compound & space group & method & superconducting critical temperature T$_{c}$ (anisotropic Migdal–Eliashberg) [K] \\
\hline
tetragonal SrRhN & P4$_{2}$/mmc & anisotropic Eliashberg theory in PBEsol & 0.0 \\